Simulation summary

According to DFT (r2SCAN), RhPdAs (space group P-62m) has an energy of formation of -0.49 eV per atom.
According to DFT (PBEsol), Si3CSn2 (space group Cm) has an energy of formation of 0.26 eV per atom.
At the hybrid DFT (HSE06) level, Hf3RuZn2 (space group P4/mmm) (remark: doubtful: it includes the strain energy of another functional's geometry) shows an energy of formation of -0.44 eV per atom.
According to MS-PBEl, NiPdCu4Zn6 (space group I4/mmm) (remark: doubtful: it includes the strain energy of another functional's geometry) has an energy of formation of -0.18 eV per atom.
According to DFT (PBEsol), ThPtIn (space group P-62m) has an energy of formation of -0.97 eV per atom.
At the DFT (PBEsol) level, NaMnCl3 (space group R-3) shows an energy of formation of -1.37 eV per atom. As measured, it has a formation enthalpy of -214.5 kcal/mol (298 K, solution calorimetry).
According to SevenNet-0 (machine-learned potential), HfFeGe (space group I4/mmm) has an energy of formation of -0.60 eV per atom.
According to DFT (PBEsol), Y6CoSb2 (space group P-62m) has an energy of formation of -0.64 eV per atom.